First-principles data

amorphous oxide of Ga and Zn in the atomic ratio 1:1, Ga atom (bonded to 4 O; 3.55 Å from the defect) at an O vacancy (charge +2; the missing O was bonded to 2 Ga and 1 Zn; nearest metals Zn at 2.0 Å, Ga at 2.2 Å, Ga at 2.9 Å, Zn at 3.3 Å and Ga at 3.5 Å) by DFT-r2SCAN (remark: such values missed their lab check; a learned potential made the glass) -> ⁷¹Ga quadrupole coupling constant (C_Q) -17.6 MHz, EFG asymmetry parameter η 0.67